Simulation summary

Q: What does r²SCAN give for Cu_Ni (site 2 of 5) in MnFe2Co2Ni7 (space group Pmmm, orthorhombic) (14.3% Cu)?
A: The average DOS within approximately ±0.4 eV of the Fermi level is 0.547 states/eV per atom, the spin polarisation of the electronic states near the Fermi level is -45.42 %, the total spin moment ms of the cell is 17.25 Bohr magnetons and the highest spin magnetic moment among all atomic sites is 3.625 Bohr magnetons.

Task: estimate the PW91 result for the η-AuSn4(001) surface (space group Ccce, orthorhombic) (13.1 Å film).
Answer: average DOS within approximately ±0.2 eV of the Fermi level 0.524 states/eV per atom

Q: What does DFT-LDA give for ZrGeSb (space group P4/nmm, tetragonal)?
A: The average DOS within approximately ±0.2 eV of the Fermi level is 0.339 states/eV per atom.

Task: estimate the MACE-MPA-0 (machine-learned potential) result for V substituting for Ti in Ti2MnCo (space group Fm-3m) (1 in 16).
Answer: substitution energy 0.4 eV

Task: estimate the PBE+D3 result for the ilmenite zinc tin trioxide(0001) surface (14.0 Å film).
Answer: electron affinity 4.8 eV

Q: What does GGA-PBEsol give for sodium metatantalate (space group R3c, rhombohedral) (remark: doubtful: the cell is unstable against strain in DFT)?
A: The elastic stiffness c11 is 254.5 GPa, the elastic stiffness c12 is 76.84 GPa, the elastic stiffness c13 is 85.57 GPa, the elastic stiffness c33 is 240.3 GPa and the elastic stiffness c44 is -8.97 GPa.

Q: What does GGA-PBEsol give for Zr_Hf (next to 5 S and 1 Se) in a sheet of Hf3S4Se2 (1 in 9)?
A: The a is 3.645 Å, the unit-cell edge length b is 18.92 Å, the vertical distance between the top and bottom atoms is 3.228 Å, the average distance from the dopant site to its 6 nearest neighbors is 2.572 Å and the per-atom area change ΔA/A0 is 0.215 %.

Q: What does PBE+D4 give for a 2D slab of Sb2Se2Te (space group R-3m, rhombohedral) (3 layers)?
A: The calculated smallest valence-to-conduction band gap at the same k-point is 0.341 eV.

Task: estimate the PET-OMat-S (machine-learned potential) result for NaSc3HgSb3As (space group R3m).
Answer: isotropic shear modulus μ (Hill approximation) 10.73 GPa, VRH Young's modulus 29.38 GPa, Γ-point frequency of the computational cell's topmost phonon branch 261.4 cm^-1 and NaSc3HgSb4–NaSc3HgAs4 mixing energy (P-43m endmembers as reference) -3.448 meV/atom

Q: What does GGA-PBEsol give for the ordered Hf0.5Ti0.5Si(010) surface (space group P21/m, monoclinic) (5.5 Å film)?
A: The surface energy γ is 2.1 J m-2.

Task: estimate the r²SCAN result for v_O[0] (5-fold site) in orthorhombic yttrium nickelate perovskite (40-atom cell, from the pure elements) (remark: doubtful: it includes the strain energy of another functional's geometry).
Answer: formation energy 2.8 eV

Q: What does GGA-PBEsol give for IrCo2NiAl4 (space group P4/mmm)?
A: The average DOS within approximately ±0.4 eV of the Fermi level is 0.400 states/eV per atom, the spin polarisation of the electronic states near the Fermi level is 14.50 % and the highest spin magnetic moment among all atomic sites is 0.402 Bohr magnetons.

Task: estimate the r2SCAN+rVV10 result for diamond-cubic germanium.
Answer: calculated largest energy gap near the Fermi level 0.441 eV and calculated E_gap (HOMO-LUMO) 0.441 eV

Q: What does SevenNet-l3i5 (machine-learned potential) give for the thorium oxide selenide(100) surface (space group P4/nmm, tetragonal) (4.0 Å film)?
A: The surface energy γ is 0.5 J m-2.

Task: estimate the DFT-LDA result for Zr2HCl (space group P-4m2).
Answer: calculated E_gap (HOMO-LUMO) 0.000 eV

Q: What does GGA-PBEsol give for the β-disilver telluride(010) surface (space group P21/c, monoclinic) (4.4 Å film)?
A: The surface energy γ is 0.3 J m-2.